* the gas-phase dissociative ionization e⁻ + ScCl2(NCO) → ScCl(NCO)⁺ + Cl + 2 e⁻: PBE0-D3(BJ)//ωB97X-D3(BJ) (remark: not checked against measurements) thermodynamic threshold (T = 0 K) 12.04 eV